With r2SCAN+rVV10, we obtain for a (221)-oriented surface of AgGaSeS in No. 9 a surface energy of 0.57 J/m².
With DFT-r2SCAN, we obtain for the (10-10) surface of TaRu5 in P-62m a surface energy of 3.06 J/m².
Calculations on a (001)-oriented surface of Pd7In in No. 139 with DFT-r2SCAN yield a surface energy of 1.58 J/m².
Calculations on a (331)-oriented surface of MgCu2-type ScNi2 (spin-restricted) with DFT-r2SCAN yield a surface energy of 2.08 J/m².
Calculations on a (10-1)-oriented surface of Cu2CdGeTeSe3 in No. 8 with DFT-r2SCAN (remark: may be polar) yield a surface energy of 0.43 J/m².
Calculations on a (010)-oriented surface of Cu8Au2Si in No. 12 with DFT-r2SCAN yield a surface energy of 1.47 J/m².
With DFT-r2SCAN, we obtain for a (112)-oriented surface of LaIr5Si2 in No. 71 a surface energy of 1.98 J/m².
Calculations on a (001)-oriented surface of Pb2Se5 in No. 1 with r2SCAN+rVV10 (remark: may be polar) yield a surface energy of 0.33 J/m².
Calculations on a (010)-oriented surface of Cd15Be8PdO24 in No. 1 with DFT-r2SCAN yield a surface energy of 0.89 J/m².
Calculations on a (01-15)-oriented surface of Co3InSnS2 in No. 166 (spin-restricted) with r2SCAN+rVV10 yield a surface energy of 1.34 J/m².
With DFT-r2SCAN, we obtain for the (10-10) surface of MgNi3B2 in P6422 (no spin) a surface energy of 2.05 J/m².
Calculations on the (100) surface of PdNb31N32 in Pm-3m with DFT-r2SCAN yield a surface energy of 1.02 J/m².